First-principles data

Within r²SCAN, Ta4CoB in P4/mcc is found to have a principal EFG component V_zz at the Ta site of 12.7 ×10²¹ V/m², a Ta-site field-gradient asymmetry parameter of 0.48, a magnitude of C_Q(Ta) of 975 MHz, a Ta NQR frequency ν_NQR (highest line) of 204 MHz, a principal EFG component V_zz at the Co site of -0.31 ×10²¹ V/m² and a Co-site field-gradient asymmetry parameter of 0.00.